Computed values

At the a learned potential level, tetragonal LiSrN in P42/mmc, #131 (pair: Li Sr) shows an energy change ΔE for the most favourable interchange of two atoms with a machine-learned force field of 2.76 eV.